* clean AlN(10-10), reaction N2H4(g) → NH2* + NH2* (dissociative adsorption; NH2 goes to the Al atom and NH2 to the N atom) at two bonded surface atoms (bare Al and bare N), 1.23 nm² cell: rev-vdW-DF2//r2SCAN+rVV10 (remark: not checked against measurements; one fragment hasn't reached its own site; other bonds change too) reaction energy (from the separated reactants to the product) -2.45 eV
* H interstitial near the amorphous Al₂O₃/amorphous Si₃N₄ interface, host a-Si₃N₄, depth from interface 2: 2.3 Å, bonded neighbors: 1 N at q = +1, 1 Si at q = -1: r2SCAN (remark: one site in one model; the same calculation in HSE06 missed its lab check) transition level above valence band of amorphous Si3N4 (+1/-1) 1.74 eV
* a-InZnO (In:Zn = 5:1), O atom (of a hydroxyl; neighbours In at 2.23 Å (which has 6 O), In at 2.26 Å (5 O), In at 2.28 Å (5 O); H at 0.984 Å; 0.98 Å from the defect) at interstitial H (charge +1; as a hydroxyl; nearest metals In at 2.4 Å, In at 2.6 Å, Zn at 2.8 Å, In at 2.8 Å and In at 2.8 Å): r2SCAN ΔSCF (remark: a learned potential made the glass; without the cell's charged background, about 0.2 eV higher per unit of positive charge) core-level O 1s binding-energy shift (relative to its element's mean in the defect-free film) 1.95 eV
* a-InGaO (In:Ga = 2:1), In atom (bonded to 6 O; 3.96 Å from the defect) at an O vacancy holding one H (charge -1; as H on metal; the missing O was bonded to 2 In and 1 Ga; nearest metals In at 1.6 Å, Ga at 1.8 Å, In at 2.2 Å, In at 3.5 Å and In at 3.5 Å): LAK on r2SCAN geometries (remark: such values missed their lab check, which had only other elements; a learned potential made the glass; it may ionize in a larger cell; metals trap two of the electrons, and in HSE06 such forms are almost never as stable as charge +1; the sign means little, as η is near 1) quadrupole coupling C_Q of ¹¹⁵In 61 MHz
* Ta(110) bearing 3.3 terrace F per nm², etch step *TaF2 + *F → TaF3(g) (the Ta is an adatom, and takes F from the terrace), periodic surface cell, 1.23 nm² in area: transition-state theory on RPBE//r2SCAN+rVV10 (remark: not checked against measurements; the products lie above the transition state) log10 of the rate constant of crossing the barrier in s⁻¹ (25 °C) -5.1, log10 of the rate constant of crossing the barrier in s⁻¹ (250 °C) 2.5, log10 of the rate constant of crossing the barrier in s⁻¹ (600 °C) 6.6
* β-Si₃N₄, boron–magnesium defect pair (B_Si–Mg_Si), charge 0, spin 1/2, about C1 symmetry, nucleus: N with 1 N at 1.44 Å and 3 Si at 1.88 to 2.03 Å, 1.44 Å from the atom with the most spin: r2SCAN on HSE06 geometries (remark: in a test radical the isotropic part was over 25% off the all-electron value) isotropic ¹⁴N hyperfine coupling a 0.85 MHz, axial ¹⁴N hyperfine coupling b (A∥ = a + 2b) 3.15 MHz
* amorphous In-Ga-Zn oxide (In:Ga:Zn = 2:1:2), O atom (bonded to 3 In; 1.47 Å from the defect) at interstitial H (charge +1; as a hydroxyl; nearest metals In at 2.6 Å, In at 2.7 Å, Ga at 2.7 Å, In at 2.8 Å and In at 3.0 Å): HSE06 on r2SCAN geometries (remark: such values missed their lab check; a learned potential made the glass) quadrupole coupling C_Q of ¹⁷O 2.79 MHz
* diamond cubic Si, selenium–fluorine defect pair (Se_Si–Fᵢ), charge 0, spin 1/2, about Cs symmetry, nucleus: Si with 3 Si at 2.34 Å and 1 Se at 2.41 Å, 4.15 Å from the atom with the most spin: DD-PBE0 on HSE06 geometries (remark: probably depends on the cell's size; sensitive to the k-mesh) net spin on the atom (in its Voronoi cell) 0.060 electrons
* gas-phase protolysis Pt(CH3)(cod)I + HI → Pt(cod)I2 + CH4, cod: 1,5-cyclooctadiene: ωB97M-V//ωB97X-D3(BJ) (remark: this method missed its lab check on activation energies) activation enthalpy at 298 K (from separated reactants, singlet path) 59.1 kJ/mol
* bare GaN(10-10), ordered monolayer of the phosphonic acid C8H19O3P (R-PO(OH)2 → RPO3H* + H*, R = octyl, H* on a surface anion), 3.04 molecules per nm², 1 per cell: rev-vdW-DF2 (remark: this kind of calculation missed its lab check; protons moved, so the layer isn't quite the equation's product) monolayer thickness (from the uncoated surface's top atom to the molecules', not counting H) 8.8 Å
* Rh (Fm-3m), cleavage through a sheet of Zr on Rh sites in the (111) plane, 4.0 Zr per nm² or 1 per 4 primitive cells of the plane, neutral cell, cut between atomic planes 2.19 Å apart: PBEsol on rescaled r2SCAN geometries (remark: not checked against measurements; may be of another magnetic state) change in the rigid work of separation per Zr atom (from the pure crystal's) -0.08 eV, peak traction (in rigid separation, estimated at r2SCAN's peak opening) 35.2 GPa, relative change in the peak traction (from the pure crystal's, estimated at r2SCAN's peak opening) -7.1 %
* cassiterite (SnO₂), gallium at the tin position, spin magnetic moments of 2 and 1 μB in charge states +1 and 0, respectively, metastable in charge state 0: DD-r2SCAN transition level above valence band (+1/0) 1.08 eV, transition level below conduction band (+1/0) 2.91 eV
* bare In₀.₅Ga₀.₅As(110) surface, surface Ga atom (bonded to 3 As, and to O of the adsorbate; 0.6 Å below the adsorbate-free surface's top heavy atom) beside intact adsorbed iPrOH, adsorbate coverage of 0.69 per nm²: r2SCAN on r2SCAN+rVV10 geometries (remark: the alloy is an ordered stand-in) Bader charge of Ga (ground state) 0.86 e, Bader charge of Ga (with the core hole, counting its charge) 0.82 e
* TiTaN₂ (I4₁/amd), gold hopping between interstitial positions, ordered alloy: r2SCAN Bader charge of Au (at the transition state) -0.02 e, magnetic moment of Au (at the transition state) 0 μB, relaxation volume (at the transition state) 30.7 Å³, shortest Au-N distance (at the transition state) 1.95 Å, shortest Au-Ti distance (at the transition state) 2.27 Å, shortest Au-Ta distance (at the transition state) 2.41 Å
* N on O's site in amorphous Ga-Zn oxide (Ga:Zn = 1:2), at an O site originally bonded to Ga at 1.77 Å, Zn at 1.90 Å, Zn at 1.96 Å: r2SCAN (remark: a learned potential made the glass; not checked against measurements, and a related check on crystals missed; a single hole may be bound too weakly; one site in one model) effective correlation energy U 0.31 eV
* reaction Al(CH3CH(CH2)CH3)2(Cp)* → Al(CH3CH(CH2)CH3)(Cp)* + CH3CH(CH2)CH3* on Al/Cu-terminated θ-CuAl2(101): optB88-vdW//rev-vdW-DF2 (remark: this method puts whole depositions too far uphill) reaction energy (each species adsorbed separately) -0.05 eV
* Ge (Fd-3m) with V on 1.56% of the Ge sites (6.8×10²⁰ cm⁻³), periodic array of neutral dopants, at the undoped r2SCAN lattice, no spin-orbit coupling, conduction band edge taken at L: r2SCAN (remark: not checked against measurements) Fermi level below the valence band edge (undoped host with as many holes in jellium) 0.327 eV
* Ni₂Si (Pnma), copper diffusing by the vacancy mechanism, replacing nickel, paired with a nickel vacancy, b the shortest and c the longest axis: optB86b-vdW on r2SCAN geometries (remark: not checked against measurements) solute-vacancy binding energy (positive if they attract) 0.08 eV
* the reaction Al(CH3CH(CH2)CH3)* + H* → Al* + CH3CH(CH3)CH3* on Al/Ru-terminated RuAl(110): optB88-vdW//rev-vdW-DF2 (remark: the same calculation in rev-vdW-DF2 missed its lab check) activation barrier from the separately adsorbed reactants 1.74 eV
* amorphous indium gallium zinc oxide with an atomic ratio of In:Ga:Zn = 1:3:6, O atom (bonded to 1 In, 1 Ga and 1 Zn; 3.88 Å from the defect) at interstitial H (charge +1; as a hydroxyl; nearest metals Zn at 2.5 Å, Ga at 2.7 Å, In at 2.8 Å, Zn at 3.0 Å and Zn at 3.1 Å): LAK on r2SCAN geometries (remark: such values missed their lab check; a learned potential made the glass) quadrupole coupling C_Q of ¹⁷O 5.06 MHz
* non-crystalline SiOCN with 11 atom % H (represented by Si₄₀O₄₀N₁₈C₁₀H₁₄), reaction Si-O + CH3OH → Si-OCH3 + H-O of one molecule with one Si-O bond, one scissile bond of 1.63 Å selected for a low-lying transition state, with 4 O around the target Si and 2 Si around the leaving O, whose other bond is at 144° to it: rev-vdW-DF2 on r2SCAN+rVV10 geometries (remark: the same calculation in r2SCAN+rVV10 missed its lab check on reaction energies; the glass is a bond-switching model) reaction energy (from the free gas and the empty glass, negative if favourable) -0.75 eV
* RhAl (Pm-3m), zinc diffusing by the vacancy mechanism, on the Al sublattice, in a pair with one Al vacancy: r2SCAN Bader charge of Zn (in the lowest state) 0.45 e, magnetic moment of Zn (in the lowest state) 0 μB, relaxation volume (in the lowest state) -6.4 Å³, shortest Zn-Rh distance (in the lowest state) 2.59 Å, shortest Zn-Al distance (in the lowest state) 2.95 Å
* a-InZnO (In:Zn = 1:1), In atom (bonded to 5 O; 2.58 Å from the defect) at interstitial H (charge +1; as a hydroxyl; nearest metals In at 2.6 Å, In at 2.7 Å, In at 2.7 Å, In at 2.8 Å and In at 2.9 Å): r2SCAN (remark: such values missed their lab check, which had only other elements; a learned potential made the glass) quadrupole coupling C_Q of ¹¹⁵In -119 MHz, field-gradient asymmetry η 0.64
* polar orthorhombic (Pca21) ZrO2 with Mg on 3.12% of the cation sites and W on 3.12% of the cation sites, stress-free, one quasi-random Zr30MgWO64 cell, uniform polarization reversal through the tetragonal structure: r2SCAN (remark: not checked against measurements) switching barrier 36.0 meV per formula unit, energy of the reversed state relative to the start, with the dopants left in place -1.5 meV per formula unit, spontaneous polarization (half the charge switched along c) 50.2 μC/cm²
* HCOOH(ad) → CHOH(ad) + O(ad) on Cp/Ru(0001) (Cp precoverage 1.9 × 10¹⁴ cm⁻²), slab area 1.59 × 10⁻¹⁴ cm² per cell: r2SCAN+rVV10//rev-vdW-DF2 (remark: the same calculation in rev-vdW-DF2 missed its lab check on clean surfaces' barriers) activation barrier from the adsorbed reactant 0.69 eV
* amorphous In-Ga-Zn oxide (In:Ga:Zn = 3:1:2), O atom (of a hydroxyl; neighbours In at 2.12 Å (which has 5 O), In at 2.14 Å (5 O); H at 0.981 Å; 0.98 Å from the defect) at interstitial H (charge +1; as a hydroxyl; nearest metals In at 2.6 Å, In at 2.7 Å, In at 2.7 Å, Zn at 2.9 Å and Ga at 3.0 Å), 1 eV broadening, energy scale calibrated to ZnO's measured peak: r2SCAN with a full core hole (remark: not checked against measurements; a learned potential made the glass; the structure isn't a minimum in HSE06) peak cross-section of the O K-edge absorption (1st of 2 peaks) 0.83 Mb, peak cross-section of the O K-edge absorption (2nd of 2 peaks) 1.41 Mb
* amorphous Ga-Zn oxide (Ga:Zn = 1:1), Ga atom (bonded to 4 O at 1.77 to 1.91 Å), defect-free, quenched sample 8: LAK on r2SCAN geometries (remark: such values missed their lab check; a learned potential made the glass) quadrupole coupling C_Q of ⁷¹Ga -17.3 MHz
* α-cristobalite SiO2(101) with 4.9 single silanols per nm², band of the C-C stretch of CH3 bonded to C (mixed with the rock of CH3 bonded to C; the higher in wavenumber of 2 such; 2 modes per cell) at the reacting site after the step O-H* + Hf(OEt)4 → O-Hf(OEt)3* + EtOH, 1.6 nm² cell: rev-vdW-DF2 (remark: the product may have lower forms) mean length of the stretching bonds 1.521 Å
* beta-Ga₂O₃ (C2/m), carbon–vacancy defect pair (C_O–V_O), charge -1, spin 1/2, on the O site with 3 Ga at a mean 1.91 Å and the O site with 4 Ga at a mean 2.01 Å, about Cs symmetry, nucleus: O with 3 Ga at 1.84 to 1.94 Å, 3.27 Å from the atom with the most spin, mean of 2 alike: r2SCAN on HSE06 geometries (remark: this charge is never the stable one; in a test radical the isotropic part was over 25% off the all-electron value) isotropic ¹⁷O hyperfine coupling a -13.1 MHz, axial ¹⁷O hyperfine coupling b (A∥ = a + 2b) -2.40 MHz
* Ni₂Al₃ (P-3m1), tin at the nickel position: r2SCAN (remark: not checked against measurements) solution energy (against bulk Sn and bulk Ni) 3.05 eV
* gas-phase dissociative ionization e⁻ + LaCl2(NHtBu) → LaCl(NHtBu) + Cl⁺ + 2 e⁻: B2GP-PLYP-D3(BJ)//ωB97X-D3(BJ) (remark: not checked against measurements) thermochemical threshold energy at 0 K 18.22 eV
* Ti (P63/mmc), free-standing 0.7 nm thick (0001) film, 3 atomic layers: RPBE on rescaled r2SCAN geometries (remark: this method missed its lab check on elements' work functions) work function 4.09 eV